{"formula": "clean Ru(0001) compared with amorphous HfO2 with an OH density of 6.7 nm⁻²", "case": "initial uptake of HfI4 after the inhibitor butylphosphonic acid (100 Pa; a full layer wherever it stays), P_prec = 10 Pa", "xc": "transition-state theory on optB88-vdW//r²SCAN+rVV10 (no better than guessing on published processes)", "remark": "r2SCAN+rVV10 missed its lab check on sticking probabilities; first steps on ideal surfaces, not a film's selectivity; one patch of a glass that a learned potential made; this approach missed its lab check on selectivity; uptake on HfO2 is rough; uptake on Ru(0001) may be too low", "log10 of the uptake rate on Ru(0001) over that on HfO2 (150 °C)": -44.5, "log10 of the uptake rate on Ru(0001) over that on HfO2 (250 °C)": -35.9}